Calculated properties

With HSE06-D3(BJ)//r²SCAN+rVV10 with a CCSD(T) cluster correction, we obtain for the etch step (*O)3SiF + COF2(g) → (*O)2SiF2 + *OCOF (COF2 breaking the Si-O back bond) on α-cristobalite SiO₂(101) slab terminated by 4.9 single Si–OH groups per nm² of surface (simulation cell of 1.63 nm²) (remark: not checked against measurements) a reactant adsorption energy (negative if bound) of -0.43 eV and a relative energy of the product (separated reactants = 0) of 0.06 eV.
With r²SCAN+rVV10, we obtain for the reaction Si-H* + B2H6 → Si-B2H5* + H2 (ligand exchange on a hydrogen-ended surface) on Si(100)-(2×1), with one H on each dimer atom (1.18 nm² cell) (remark: not checked against measurements) an adsorption energy before reaction (negative if bound) of -0.18 eV.